Within r²SCAN+rVV10, the band of the scissor of CH2 bonded to C and Zn (one mode per cell) at the reacting site before the step O-H* + O-ZnEt* → (O)2Zn* + C2H6 (earlier: ZnEt2 binds at O-H and loses Et as C2H6) on a-InGaZnO4 terminated by OH at an areal density of 6.9 nm⁻² (1.2 nm² surface cell) (remark: not checked against measurements; one small patch, and a learned potential made the glass) is found to have an IR intensity per cell from the dynamic dipole normal to the surface of 0.9 km/mol. The band of the symmetric C-H stretch of CH2 bonded to two C (mixed with the symmetric C-H stretch of CH2 bonded to C and Si; one mode per cell) at the reacting site after the step Si-H* + Si(nPr)Cl3 → Si-Si(nPr)Cl2* + HCl on Si(100)-(2×1), with one H on each dimer atom (1.2 nm² cell) was studied in rev-vdW-DF2 (remark: not checked against measurements; the product may have lower forms), where its IR intensity per cell from the dynamic dipole normal to the surface equals 3.8 km/mol. Within PBEsol ΔSCF on r²SCAN+rVV10 geometries, a Cl atom (bonded to Si) of intact adsorbed SiH2Cl2 on clean a-Al2O3 slab (adsorbed at a surface density of 0.90 × 10¹⁴ per cm²) (remark: its lab check passed, but had no case like this; one small patch, and a learned potential made the glass; at best metastable, as a reacted form is lower) is found to have a Cl 2p3/2 binding energy (referenced to the vacuum level of the adsorbate-free surface, calibrated to one measured line) of 206.35 eV. the reaction Ni(acac)2* + H* → Ni(acac)* + Hacac* on Al/Ni-terminated NiAl(110) precovered with 11.0 H per nm² (1.64 nm² cell, Hacac: acetylacetone (enol), acac: acetylacetonate) was studied in optB88-vdW//rev-vdW-DF2 (remark: the same calculation in rev-vdW-DF2 missed its lab check on clean surfaces' barriers; a lower path, on which other bonds change too, may exist; only an estimate, as no saddle converged; the clean surface's cell may differ in width; the clean surface's value is doubtful; it binds differently on the clean surface), where its transition-state destabilisation relative to the clean surface, both energies referenced to the gas (positive = less stable) equals 0.44 eV. Within PBEsol on r²SCAN+rVV10 geometries, an isolated slab with 6 metal-atom layers built from bulk ferroelectric Pca21 Hf0.5Zr0.5O2 in the (001) orientation (c-axis polar, Hf and Zr planes alternating, (1×2) cell, 2 OH⁻ adsorbed at the positive polar face and 2 H⁺ at the negative polar face, 2 Nd substituted for Hf and 1 O vacancy in each 53 Å² cell, dopants in the first cation layer of the negative polar face) (remark: not checked against measurements) is found to have a solution energy of neodymium for host + hexagonal Nd2O3 → Nd-doped host + monoclinic HfO2 of -0.549 eV per Nd. Within HSE06, a gallium vacancy near the interface of Al2O3 with the As-terminated (001) surface of In0.5Ga0.5As (in In0.5Ga0.5As, 5.4 Å off interface 2, lower face (001) of In0.5Ga0.5As terminated by As against Al2O3, bonded to 4 As) (remark: one site in one model; one charge is only metastable; the defect moves or rebonds away from this site; includes a wider rearrangement of the stack; not converged with the cell's size; this method missed its lab check; includes rebonding) is found to have a mass-weighted distortion ΔQ (+1/0) of 43.7 amu^½ Å. an O vacancy near the interface of SiO2 on 4H-SiC, polar (0001)/(000-1) faces (3.1 Å into the amorphous SiO2 from interface 1, the Si face, (0001), of 4H-SiC against SiO2, total charge 0, reaction: Si-Si + NH3 → Si-NH2 + H-Si) was studied in HSE06 (remark: one path at one site in one model; the bonds that change differ from those named; an end point may not be fully relaxed; the products have a lower arrangement; not checked against measurements), where its back-reaction barrier, Eb,rev equals 1.89 eV. Within HSE06, substitutional As at a Si dangling-bond site back-bonded to three N atoms near the SiO2/Si3N4 interface (6.8 Å from interface 1 on the amorphous Si3N4 side) (remark: one site in one model) is found to have a total spin magnetization in charge state +1 of 1 μ_B, a distance from the As atom to its nearest bonded neighbor, N, in the +1 charge state of 1.793 angstrom, a Q(As) from IAO analysis, charge state +1 of 1.27 e and a largest atomic Hirshfeld spin population, on As, charge state +1 of 0.37 μ_B. An O atom (bonded to 2 In and 1 Zn; 1.54 Å from the defect) at interstitial H (charge -1; as a hydroxyl; nearest metals In at 2.6 Å, In at 2.6 Å, In at 2.7 Å, In at 2.8 Å and In at 3.1 Å) in amorphous In-Ga-Zn oxide (In:Ga:Zn = 10:1:1) was studied in HSE06 on r²SCAN geometries (remark: such values missed their lab check; a learned potential made the glass; it may ionize in a larger cell; metals trap two of the electrons, and in HSE06 such forms are almost never as stable as charge +1; the sign means little, as η is near 1), where its ¹⁷O quadrupole coupling C_Q (eQV_zz/h) equals 5.25 MHz. the H interstitial near the amorphous Al2O3/bixbyite In2O3(001) interface (1.2 Å into the amorphous Al2O3 from interface 1, bonded to 1 O at charge +1, bonded to 2 In at charge -1, Fermi level at the VBM of bixbyite In2O3, against H2 molecules) was studied in HISS (remark: one site in one model; its depth differs with its charge; not checked against measurements), where its defect formation energy in charge state -1 equals 4.78 eV. Within LAK on r²SCAN geometries, an O atom (bonded to 3 In; 3.06 Å from the defect) at an O vacancy holding one H (charge +1; as H on metal; the missing O was bonded to 3 In and 1 Ga; nearest metals In at 2.1 Å, Ga at 2.2 Å, In at 2.2 Å, In at 2.5 Å and In at 3.4 Å) in a-In-Ga-O (cation ratio In:Ga = 3:1) (remark: such values missed their lab check; a learned potential made the glass) is found to have a ¹⁷O quadrupole coupling C_Q (eQV_zz/h) of 4.16 MHz. H diffusion along the Mo(110)/Ru(0001) coincidence interface (CSL-type match of 15:16 surface cells, in-plane rotation 24.7°, Ru strain 3% and 0.9%) was studied in r2SCAN (remark: this method missed its lab check; an idealized interface), where its ΔE for moving the solute from its most stable bulk Mo site to the segregation site (negative = downhill) equals -0.51 eV. Within r²SCAN on HSE06 geometries, a W_Ti center in rutile titania (P4_2/mnm, #136) (charge 0, spin 1, about Cs symmetry, nucleus: W with 6 O at 1.87 to 1.99 Å, part of the defect, 3.61 Å from the atom with the most spin) is found to have a spin density integrated over the atom's Voronoi cell of 0.558 electrons. Within RPBE//r²SCAN+rVV10, the reaction ZrI* + 3 F* → Zr vacancy + ZrF3I(g) at a top Zr atom (originally bonded to 6 F) on ZrF4 (amorphous) (1.39 nm² supercell) (remark: not checked against measurements; one site of one small amorphous model) is found to have an etch product desorption energy of 1.20 eV. Within transition-state theory on HSE06-D3(BJ)//r²SCAN+rVV10 with a ωB97M-V cluster correction, the etch step (*Ge)2(*GeH)GeH + NF2(g) → (*Ge)2(*GeH)Ge• + NHF2(g) (NF2• taking H) on H-Ge(100) surface (2×1, 1 H on each dimer atom) (cell area 1.28 nm²) (remark: r2SCAN+rVV10 missed its lab check on barriers; semilocal DFT tends to lower or remove radicals' barriers) is found to have a log₁₀ of the barrier-crossing rate (s⁻¹ per free site) from the gas phase at 25 °C and 1 Torr of -4.4, a log₁₀ of the barrier-crossing rate (s⁻¹ per free site) from the gas phase at 250 °C and 1 Torr of -1.4, a log₁₀ of the barrier-crossing rate (s⁻¹ per free site) from the gas phase at 600 °C and 1 Torr of 0.4 and a log10(k/s⁻¹) for barrier crossing from the adsorbed state at 25 °C of 3.8. A C atom (in C4H10Ga; bonded to 3 H and C; 2.3 Å above the adsorbate-free surface's top heavy atom) of the adsorbed product of the step GaEt3 → GaEt2* + Et* on clean m-HfO2(-111) (adsorbed at a surface density of 0.76 × 10¹⁴ per cm²) was studied in r²SCAN on r²SCAN+rVV10 geometries (remark: the product may have lower forms), where its Bader charge on C in the ground state equals -0.02 e, its Bader charge of C with the core hole (hole charge included) equals -1.05 e and its number of electrons gained by the adsorbate on core-hole formation from Bader analysis, which overestimates the charge transfer equals 0.14. Zr diffusion via vacancies in trimolybdenum silicide (Mo3Si) (Pm-3n, #223) (substitutional on the Mo site, paired with V_Mo) was studied in RPBE on r²SCAN geometries (remark: not checked against measurements; activation energies built on it missed their lab check), where its migration energy for three-dimensional diffusion equals 3.41 eV and its energy of the highest solute–vacancy exchange transition state above the lowest-energy solute–vacancy pair equals 3.32 eV. One Ne atom in amorphous MgAl2O4 (at one cell's lowest site, centred 2.46 Å from the nearest atom of the undisturbed glass, closest contact Ne to Al 2.51 Å) was studied in rev-vdW-DF2 on r²SCAN+rVV10 geometries (remark: not checked against measurements; a learned potential made the glass), where its solution energy (relative to the free gas, negative if bound) equals 0.59 eV. the reaction EtCpH* → (EtCp)* + H* on Al/Ru-terminated RuAl(110) (EtCpH: 1-ethylcyclopentadiene) was studied in harmonic transition-state theory on r²SCAN+rVV10//rev-vdW-DF2 (remark: the same calculation in rev-vdW-DF2 missed its lab check on barriers; the slab's lower magnetic state isn't used), where its log10(kf/s⁻¹) at 200 °C equals 11.1, its log10(kf/s⁻¹) at 300 °C equals 11.4, its log10(kf/s⁻¹) at 400 °C equals 11.6, its log10 of the reverse rate constant in s⁻¹ at 300 °C, per site at unit coverages equals 5.0 and its log10 of the reactive sticking coefficient at 300 °C equals 0.0. An Os_Ga center in zinc-blende gallium(III) phosphide (F-43m, #216) (charge 0, spin 1/2, about C3v symmetry, nucleus: P with 4 Ga at 2.36 Å, 6.0 Å from the atom with the most spin, mean of 3 alike) was studied in HSE06 (remark: the isotropic part lacks core polarization), where its isotropic component of the phosphorus-31 hyperfine tensor equals 56.9 MHz and its dipolar ³¹P hyperfine coupling T (A∥ = A_iso + 2T) equals 6.03 MHz. Within LAK on r²SCAN geometries, an In atom (bonded to 4 O; to 5 O without the defect; 3.31 Å from the defect) at interstitial H (charge +1; as a hydroxyl; nearest metals Zn at 2.3 Å, Zn at 2.4 Å, Zn at 2.5 Å, Zn at 2.8 Å and In at 3.3 Å) in a-In-Zn-O (cation ratio In:Zn = 1:3) (remark: such values missed their lab check, which had only other elements; a learned potential made the glass; includes a lasting rearrangement of the glass) is found to have a ¹¹⁵In nuclear quadrupole coupling constant (C_Q) of -238 MHz. Si–N bond cleavage in the silicon nitride cluster model Si(NH2)(OH)2-N(SiH3)2 by HF with H3PO4 in aqueous solution (extra explicit H2O: 3, etchant: 1 mol/L, preassociated, mechanism: associative) was studied in ωB97M-V/SMD//B3LYP-D4 (remark: this method missed its lab check), where its electronic energy of the post-reactive complex measured from the reactants at infinite separation equals -142.4 kJ mol⁻¹. SiClI2_ad → SiClI_ad + I_ad on TiSi2(021) (C49 phase, Si termination, axes b > c > a) was studied in harmonic transition-state theory on optB88-vdW//rev-vdW-DF2 (remark: the same calculation in rev-vdW-DF2 missed its lab check on barriers; the surface itself rearranges; further bonds break past the saddle), where its log10 of the reverse rate constant in s⁻¹ at 300 °C, per site at unit coverages equals 6.2. An O atom (bonded to 4 In; 3.43 Å from the defect) at an O vacancy holding one H (charge -1; as H on metal; the missing O was bonded to 3 In; nearest metals In at 1.7 Å, In at 1.9 Å, In at 2.3 Å, Zn at 3.0 Å and In at 3.8 Å) in a-In-Zn-O (cation ratio In:Zn = 5:1) was studied in HSE06 on r²SCAN geometries (remark: such values missed their lab check; a learned potential made the glass; it may ionize in a larger cell; metals trap two of the electrons, and in HSE06 such forms are almost never as stable as charge +1), where its ¹⁷O quadrupole coupling C_Q (eQV_zz/h) equals 1.67 MHz.